Calculated properties

1. gas-phase protolysis Al(CH3CH(CH3)O)(CH3)2 + HCl → Al(CH3CH(CH3)O)(CH3)Cl + CH4: transition-state theory with Eckart tunneling on ωB97M-V//ωB97X-D3(BJ) (remark: this method missed its lab check on rates) log10 of the per-collision reaction probability at 100 °C in the high-pressure limit -6.3, log10 of the per-collision reaction probability at 200 °C in the high-pressure limit -6.0, log10 of the per-collision reaction probability at 300 °C in the high-pressure limit -5.7, log10 of the per-collision reaction probability at 400 °C in the high-pressure limit -5.6
2. the gas-phase oxidative addition Ni(CO)3 + CH4 → NiH(CH3)(CO)3: transition-state theory with Eckart tunneling on ωB97M-V//ωB97X-D3(BJ) (remark: this method missed its lab check on rates; a far lower saddle may exist; may be far slower at low pressure) log10 of the per-collision reaction probability at 100 °C in the high-pressure limit -35.4, log10 of the per-collision reaction probability at 200 °C in the high-pressure limit -28.7, log10 of the per-collision reaction probability at 300 °C in the high-pressure limit -24.3, log10 of the per-collision reaction probability at 400 °C in the high-pressure limit -21.1